DFT results

Calculations on the reaction Si-CH3 + HF → Si-F + CH4 of one molecule with one Si-CH3 bond in porous OSG low-k dielectric (SiCOH) with Si:CH3 = 3:2 (represented by Si27C18O45H54) (at one 1.84 Å bond picked for a low product, with the attacked Si bonded to 3 O and 1 C, and the leaving C to 3 H and 1 Si at angles of 109°, 111° and 113° to the bond) with PBE0-D3(BJ) on r2SCAN+rVV10 geometries (remark: not checked against measurements; the glass is a bond-switching model) yield an energy of the molecule beside the bond before it reacts (relative to the free gas and the empty glass) of -0.07 eV.
Calculations on the reaction Si-N + H2O → Si-OH + H-N of one molecule with one Si-N bond in amorphous SiCN:H dielectric whose H atomic fraction is 39% (represented by Si36N22C28H54) (at one 1.75 Å bond picked for a low transition state, with the attacked Si bonded to 1 H and 3 N, and the leaving N to 3 Si at angles of 113° and 122° to the bond) with PBE0-D3(BJ) on r2SCAN+rVV10 geometries (remark: not checked against measurements; the glass is a bond-switching model) yield an energy of the molecule beside the bond before it reacts (relative to the free gas and the empty glass) of -0.34 eV.
Calculations on the reaction Si-N + H2 → Si-H + H-N of one molecule with one Si-N bond in amorphous SiOCN containing 11 atomic percent hydrogen (modeled as Si40O40N18C10H14) (at one 1.73 Å bond picked as typical, with the attacked Si bonded to 2 O, 1 N and 1 C, and the leaving N to 3 Si at angles of 116° and 118° to the bond) with r2SCAN on r2SCAN+rVV10 geometries (remark: not checked against measurements; the glass is a bond-switching model) yield an energy of the molecule beside the bond before it reacts (relative to the free gas and the empty glass) of -0.05 eV.